| compound | case | functional | remark | E_b,p (classical, CC diagram, q = +1 before capture) [eV] | Marcus-theory energy barrier to hole capture, initial charge +1 [eV] |
|---|---|---|---|---|---|
| baddeleyite-type HfO2 | (Cu_i–La_Hf) defect complex, spin-polarized, total moment 0 μB at charge state +2 and 1 μB at charge state +1, not the lowest-energy structure but a metastable one at charge state +1 | DFT-r2SCAN | the host also self-traps holes; such barriers missed their lab check, and real ones can be far lower | 0.01 | 0.02 |